First-principles data

Al(CH$_{3}$)ClI adsorbed on the Al-terminated θ-CuAl$_{2}$(001) surface was studied in rev-vdW-DF2, where its Al–I bond length in the adsorbate equals 2.75 angstrom.

AlFI2 adsorbed on Al/Ni-terminated NiAl(110) was studied in rev-vdW-DF2 (remark: a bond is so stretched that an adsorbate may be little more than its pieces; some starts fell apart, so it may be short-lived), where its Al–I bond length in the adsorbate equals 2.49 angstrom.